Simulation summary

Tersoff (force field) gives Si3C (space group P3m1) (+2.4% biaxial strain in the (0001) plane) an atomic volume of 15.5 Å³ per atom.
GFN1-xTB (tight binding) gives titanium(IV) oxide-B (ε_[001] = +2.4%, uniaxial) a strain energy of 3.426 meV atom⁻¹ and a longitudinal stress in uniaxial tension (+) or compression (−) of 4.186 GPa.
r2SCAN gives TiVMn2B2 (space group #42) a near-Fermi-level density of states (DOS, window half-width ≈ 0.2 eV) of 0.607 states/eV per atom, a spin polarization P close to the Fermi level of 0.19 % and a maximum local spin moment of 1.927 μB.
MACE-MPA-0+D3(BJ) (machine-learned potential) predicts that InSb3SeTe5 (space group #8) (remark: without LO-TO splitting) has a highest-frequency Γ mode without LO–TO splitting of 172 cm⁻¹.
AM05 gives Sr2HfFeO6 (space group #225) (+1.6% equibiaxial strain in (001), other strain components zero) a near-Fermi-level density of states (DOS, window half-width ≈ 0.2 eV) of 0.405 states/eV per atom, a spin polarization P close to the Fermi level of -94.05 % and a maximum local spin moment of 1.748 μB.
SevenNet-0 (machine-learned potential) predicts that LiAgO (space group #216) (remark: without LO-TO splitting) has a highest-frequency Γ mode without LO–TO splitting of 267 cm⁻¹.
PBE gives TeMoO6 (space group #123) (constrained to the WMoO6 lattice) (remark: doubtful) a near-Fermi-level density of states (DOS, window half-width ≈ 0.2 eV) of 0.225 states/eV per atom.
PBE predicts that ordered AlP0.2As0.4Sb0.4 (space group #160) has a computed lowest direct bandgap of 0.553 eV.